According to the study of adsorption in BEEF-vdW (on RPBE's structures), a (0001)-oriented trigonal CuTi₄Te₈ surface (space group P3m1) (slab: large) has a spread of the adsorption energy of Cl over BEEF-vdW's ensemble of 0.33 eV.

At the the study of adsorption in BEEF-vdW (on RPBE's structures) level, a (100)-oriented monoclinic AgMg₈Cd₇Te₁₆ surface (space group Pm) shows a spread of the adsorption energy of Cl over BEEF-vdW's ensemble of 0.22 eV.

According to the study of adsorption in BEEF-vdW (on RPBE's structures), a (0001)-oriented trigonal PtTi₄Te₈ surface (space group P-3m1) (slab: large) has a spread of the adsorption energy of Cl over BEEF-vdW's ensemble of 0.14 eV.